Simulation summary

| Crystal | System | Method | Remark | Result |
|---|---|---|---|---|
| Nb at the bcc Mo Σ5 (310)[001] symmetric tilt GB | area per solute atom of 0.78 nm² | r2SCAN | only its sign was checked against measurements | Rice-Wang strengthening energy per solute atom (positive = strengthening, negative = embrittling), solute in its most stable site on either fracture surface -0.14 eV; W_sep(segregated) − W_sep(clean), solute at the lowest-energy site on either fracture surface -0.03 J m⁻² |
| N at the Σ13 (510)[001] symmetric tilt grain boundary in fcc Cu | one solute atom per 0.98 nm² | RPBE | only its sign in r2SCAN was checked against measurements | Rice-Wang strengthening energy per solute atom (positive = strengthening, negative = embrittling), solute in its most stable site on either fracture surface -0.57 eV |